At the HSE06-D3(BJ)//r²SCAN+rVV10 level, the reaction O-H* + AlEt3 → O-AlEt2* + C2H6 (first ligand exchange) on hydroxylated monoclinic ZrO2(-111), with 4.5 bridging OH per nm² (1.33 nm² cell) (remark: not checked against measurements; includes a rearrangement of the surface) shows an adsorption energy prior to reaction (negative values indicate binding) of -2.40 eV. At the HSE06 level, a near-interface Si dangling bond (back-bonds to 2 Si, 1 O) with its Si replaced by As, HfO$_2$ on Si(001) (0.6 Å into the silicon from its lower (001) interface with HfO$_2$ (interface 2)) (remark: one site in one model) shows a M$_{tot}$ (spin) for charge state 0 of 0.00 Bohr magnetons, a distance from the As atom to its nearest bonded neighbor, O, in the 0 charge state of 1.795 angstrom and a Q(As) from IAO analysis, charge state 0 of 0.38 e. According to PBEsol on HSE06 geometries, the ($\mathrm{Si_{Hf}}$ + $\mathrm{H_{i}}$) complex in hafnon (hafnium(IV) silicate) (charge +2, spin 1/2, about C1 symmetry, nucleus: Hf with 8 O at 2.05 to 2.56 Å, 2.15 Å from the atom with the most spin) (remark: the isotropic part lacks core polarization) has a ¹⁷⁷Hf isotropic hyperfine parameter a$_{iso}$ of -11.1 MHz and a ¹⁷⁷Hf dipolar HFC A$_{dip}$ (A∥ = A$_{iso}$ + 2A_dip) of 0.32 MHz. According to ωB97X-D3(BJ), gaseous RuO(cymene) (cymene: p-cymene) has a dipole moment μ of 5.55 D. According to r²SCAN on r²SCAN+rVV10 geometries, an F atom (bonded to Mo, and to Hf of the surface; one of 3 alike) of intact adsorbed MoF6 on fluorinated m-HfO$_2$(001) with 7.6 bridging F/nm² (adsorbed at an areal density of 0.95/nm²) (remark: one of several forms of this termination; the surface is metastable, as it has a lower form; partly dissociated, with a bond stretched by over 18%; at best metastable, as a reacted form is lower) has a ground-state Bader charge of F of -0.68 e, a q$_{Bader}$(F) with the core hole (hole charge included) of 0.00 e, an increase in the adsorbate's Bader electron population with the core hole (an overestimate of the charge transfer) of 0.20 and a peak-to-peak variation of the initial-state fluorine 1s shift among like atoms of 0.50 eV. At the HSE06 level, the ($\mathrm{Zr_{In}}$ + $\mathrm{F_{i}}$) complex in bixbyite diindium trioxide (charge +1, spin 1/2, on the In site with 6 O at a mean 2.19 Å, about C1 symmetry, nucleus: O with 4 In at 2.13 to 2.23 Å, 2.62 Å from the atom with the most spin) (remark: a lower, rearranged state exists) shows an integrated p spin density inside the atomic PAW sphere of 0.065 electrons. According to TASK, zinc interstitial near the heterointerface of an amorphous Al$_2$O$_3$ film on amorphous InGaZn$_4$O$_7$ (6.9 Å into the amorphous InGaZn4O7 from interface 2, bonded to 4 O at charge +2) (remark: one site in one model; shallow levels aren't counted; includes a wider rearrangement of the stack; the defect moves or rebonds away from this site) has a thermodynamically stable charge state for all Fermi levels in the gap of amorphous InGaZn$_4$O$_7$ of 2 e. According to HSE06, the $\mathrm{Ag_{Ga}}$ defect in 3C-gallium monophosphide (total spin moment of 3 μB in the +1 charge state and 2 μB in the 0 charge state) (remark: the spin is unsure; such energies were too low in their lab check) has a vertical emission energy for radiative electron capture at charge state +1 of 2.09 eV and an E$_{opt}$ (vertical), hole photoionization to the valence band from charge +1 of 0.17 eV. At the rev-vdW-DF2 level, decomposition of adsorbed SiI$_2$OCH(CH$_3$)$_2$ to adsorbed CH$_3$CH(CH$_3$)O and adsorbed SiI$_2$ on Si/Ti-terminated Ti$_5$Si$_3$(0001) (remark: not checked against measurements; the program warned about an electronic state) shows a reaction energy with each species adsorbed separately of -1.18 eV. According to RPBE//r²SCAN+rVV10, the removal of one surface atom as W(g) on W(110) + 0.5 ML O (2×1, 3-fold hollow) + 3.5 Cl(ads) per nm² (1.13 nm^2 surface supercell) (remark: not checked against measurements; an upper bound) has a ΔE$_{rem}$ (minimum over sites found, any ligands supplied by the surface) of 8.51 eV. At the B2GP-PLYP-D3(BJ)//ωB97X-D3(BJ) level, gaseous VCl3(NHtBu) (name: (tert-butylamido)trichlorovanadium) (remark: not checked against measurements; the double hybrid and the other functionals disagree; spin-contaminated; the ion is at best metastable) shows an IP_ad of 6.76 eV. According to ωB97X-D3(BJ), the gas-phase protolysis RuCl4 + HI → RuCl3I + HCl (remark: a ground state's spin is unsure) has a d(Ru-Cl) for the reacting bond of reactant 1 of 2.16 angstrom, a Mayer bond index for the Ru-Cl bond that reacts in the first reactant of 1.10 and a q$_{Hirshfeld}$(Ru) in the first reactant of 0.51 e. At the r²SCAN+rVV10 level, the ligand transfer F* + AlCl2(CH3) → Cl* + AlFCl(CH3), which hands Cl to a top Si atom (originally bonded to 3 N and 1 F) on β-Si3N4(0001) with 6.0 F and 6.0 NH per nm² (1.50 nm² cell) shows a length of the newly formed Cl-Si bond in the product of 2.07 angstrom. According to r²SCAN + one-dimensional multiphonon theory with HSE06 coupling, Al on Si's site next to C on Si's site in α-quartz SiO2 [P3221] (net spin 1 μB at charge 0 and 0 μB at charge -1) (remark: one vibration describes it poorly; from an extrapolated curve; other routes probably dominate; near or past the s-wave limit, so it only shows fast capture; such values missed their lab check badly, and real capture can be far faster) has a direct NMP hole capture cross section, 300 K, charge state -1 of 2.4e-14 cm². According to ωB97X-D3(BJ), the reactant complex of the gas-phase ligand exchange Co(tmeda)Cl2 + SiH2I2 → Co(tmeda)ClI + SiH2ClI (quartet; tmeda: tetramethylethylenediamine) has a relative entropy at 298 K and 1 bar (vs. separated reactants) of -170.3 J/(mol K), a sum of Hirshfeld charges on the atoms of the first reactant of 0.06 e and a N$_α$ − N$_β$ on the first reactant fragment of 2.99. At the RPBE//rev-vdW-DF2 level, H loss from SiHBr* to give SiBr* and H* on the Si-terminated (210) facet of HfSi (axis convention b < c < a) (remark: not checked against measurements) shows a reaction energy with each species adsorbed separately of 0.20 eV. At the DD-r²SCAN level, the ($\mathrm{N_{O}}$ + $\mathrm{V_{Zn}}$) complex in B4 zinc monoxide (total spin moment of 2 μB in the -1 charge state and 1 μB in the -2 charge state) (remark: one charge is never the lowest (negative U)) shows a mass-weighted displacement ΔQ between charge states -1 and -2 of 2.73 amu^½ Å and a largest atomic displacement between the -1 and -2 charge states of 0.22 angstrom. According to RPBE//rev-vdW-DF2, MoI$_4$ on Si-terminated tetragonal MoSi$_2$(112) with 4.0 N(CH$_3$)$_2$ nm⁻² preadsorbed (cell cross-section 1.24 nm^2) (remark: the same calculation in rev-vdW-DF2 missed its lab check on clean surfaces; it may split as it lands; an adsorbed state may be short-lived; it binds differently on the clean surface) has an adsorption energy penalty vs. the clean surface (positive = weaker binding) of 2.26 eV. At the PBE0-D3(BJ)//ωB97X-D3(BJ) level, the gas-phase oxidative addition Ir(EtCp)(CO) + H2O → IrH(EtCp)(OH)(CO) (remark: the same calculation in ωB97M-V missed its lab check on transition metals' reaction enthalpies; strong spin-orbit coupling is left out) shows a ΔH$_{rxn}$ at 298 K of -131.2 kJ/mol. At the r²SCAN+rVV10 on r²SCAN geometries level, an extra Y atom in amorphous SiOₓ with x = 1.5 (mean of per-cell minimum-energy sites) (remark: not checked against measurements; the glass is a bond-switching model) shows a (1+/3+) thermodynamic transition level above the valence band edge of 0.24 eV and a (0/1+) thermodynamic transition level above the valence band edge of 2.07 eV. At the PBEsol on rescaled r²SCAN geometries level, the $\mathrm{B_{i}}$ defect in hexagonal zirconium [P6$_3$/mmc] (minimum-energy position, CN = 6 (B–Zr), via dissociation of B$_2$H$_6$ into dissolved B and free H$_2$) (remark: the same calculation in r2SCAN missed its lab check on heats of solution) shows a heat of solution without zero-point correction of -0.39 eV and a solution energy with zero-point vibrational energy (ZPVE) evaluated at the r2SCAN level of -0.73 eV. According to PBEsol on r²SCAN geometries, Pt migration by the interstitial mechanism in TaN [P-62m] (remark: not checked against measurements; may not be converged with the cell's size) has a solution energy at the highest saddle point, relative to bulk Pt of 10.72 eV. At the LDA on r²SCAN+rVV10 geometries level, a free-standing (10-10) film of 6 cation layers cut from wurtzite (P63mc) GaN (2×1 cell, bare, doped with 1 Sc for Ga per 33 Å² cell, dopants in the middle layers) (remark: not checked against measurements) shows a solution energy (taking up rock-salt ScN and giving off wurtzite GaN) of 1.115 eV per Sc and an absolute change on doping in the vacuum-level difference between the two faces of 0.07 eV. According to r2SCAN, Fe on Si's site near the interface of pseudomorphic Si0.75Ge0.25 on Si(001) (2.1 Å into the Si0.75Ge0.25 from interface 1, at a site bonded to 4 Si, Fermi level at the VBM of Si0.75Ge0.25, against bcc Fe and Si) (remark: one site in one model; not checked against measurements) has a formation energy, charge state 0 of 2.46 eV, a formation energy, charge state -1 of 2.69 eV and a formation energy, charge state -2 of 3.39 eV.